DFT results

compound  symmetry  case  functional  remark  E_surf [J m⁻²]
PdIn4  P4/nbm  (101) surface, 8.5 Å film  DFT (PBEsol)  -  0.7
Ti2TaNi2Al5  P4/mbm  (100) surface, 17.2 Å film  DFT (r2SCAN)  -  1.7
tetragonal Tl2HgGeTe4 (100) surface  I-42m  4.2 Å thick film  AM05  doubtful: it includes the strain energy of another functional's geometry  0.2
orthorhombic In3Al2P2As3 (100) surface  Imm2  8.2 Å thick film  DFT (PBEsol)  -  0.7
tetragonal Ti4IrCu (110) surface  P4/mmm  6.4 Å thick film  hybrid DFT (HSE06)  doubtful: it includes the strain energy of another functional's geometry  2.3
Pt3CuAl2  P4/mmm  (110) surface, 8.0 Å film  HSE12s+SOC  doubtful: it includes the strain energy of another functional's geometry  1.6
Y3AgZn2  P4/mmm  (101) surface, 13.4 Å film  MS-B86bl  doubtful: it includes the strain energy of another functional's geometry  1.3
hexagonal CdSnS2 (11-20) surface  P6_3mc  10.2 Å thick film  PET-MAD-S 1.6 (machine-learned potential)  -  0.2
LaIr2Al2  P4/nmm  (100) surface, 6.4 Å film  r2SCAN+D3(BJ)  -  1.9
HfTaC2  P4/nmm  (001) surface, 9.0 Å film  DFT (PBEsol)  -  1.9
tetragonal Ni4CuAl3 (110) surface  P4/mmm  8.1 Å thick film  DFT (r2SCAN)  -  1.8
tetragonal aluminum orthoniobate (AlNbO4)  I4_1md  (110)-oriented surface, 9.1 Å thick film  vdW-DF2  doubtful: it includes the strain energy of another functional's geometry  0.9
tetragonal Pd4In3Al (110) surface  P4/mmm  11.1 Å thick film  SevenNet-0 (machine-learned potential)  -  0.7
Y2Ir3Ga  P63/mmc  (10-10) surface, 9.5 Å film  HISS  doubtful: it includes the strain energy of another functional's geometry  2.1
monoclinic Ca2Pd6Sb (100) surface  C2/m  9.5 Å thick film  hybrid DFT (HSE06)  doubtful: it includes the strain energy of another functional's geometry  1.0
rhombohedral CoPt2Cu (11-20) surface  R3m  8.0 Å thick film  EAM (force field)  -  2.4
cubic KNa2P (110) surface  Fm-3m  5.1 Å thick film  vdW-DF-cx  doubtful: it includes the strain energy of another functional's geometry  0.4
tetragonal YIr4Ga6 (001) surface  I-42m  9.2 Å thick film  r2SCAN+SOC  doubtful: it includes the strain energy of another functional's geometry  1.8
tetragonal Ta4FeCo (100) surface  I422  6.0 Å thick film  SevenNet-0 (machine-learned potential)  -  2.9
trigonal Ca2CdO3 (10-10) surface  P-3m1  11.7 Å thick film  HSEsol  doubtful: it includes the strain energy of another functional's geometry  1.9
orthorhombic Hf2AlSi2 (100) surface  Immm  9.6 Å thick film  PET-OMat-S (machine-learned potential)  -  1.7
tetragonal Ta5Mo4Pt (110) surface  P4/mmm  4.6 Å thick film  vdW-DF3-opt2  doubtful: it includes the strain energy of another functional's geometry  2.8
VW8  I4/mmm  (110) surface, 13.3 Å film  DFT (r2SCAN)  -  3.5
rhombohedral Nb2Mo3 (11-20) surface  R-3m  9.0 Å thick film  MACE-MPA-0 (machine-learned potential)  -  2.6
hexagonal Hf4SbAs2P (11-20) surface  P-6m2  9.4 Å thick film  DFT (PBEsol)  -  1.6
monoclinic Y8Ag2Ga (100) surface  C2/m  8.4 Å thick film  DFT (LDA)  doubtful: it includes the strain energy of another functional's geometry  1.4
orthorhombic UPtGe (100) surface  Imm2  4.3 Å thick film  DFT (r2SCAN)  doubtful: it includes the strain energy of another functional's geometry  1.4
orthorhombic Au2Ag (100) surface  Cmcm  6.1 Å thick film  DFT (r2SCAN)  -  1.1
monoclinic Ca2Pd2Au3 (001) surface  C2/m  19.2 Å thick film  r2SCAN+SOC  doubtful: it includes the strain energy of another functional's geometry  1.2
tetragonal HfPd2Au (110) surface  P4/mmm  4.8 Å thick film  BLYP  doubtful: it includes the strain energy of another functional's geometry  0.7
tetragonal Zr4NiBi2 (101) surface  I4/mcm  4.6 Å thick film  hybrid DFT (HSE06)  doubtful: it includes the strain energy of another functional's geometry  1.2
tetragonal Sc4ZrNi5 (110) surface  P4/mmm  8.8 Å thick film  hybrid DFT (HSE06)  doubtful: it includes the strain energy of another functional's geometry  1.3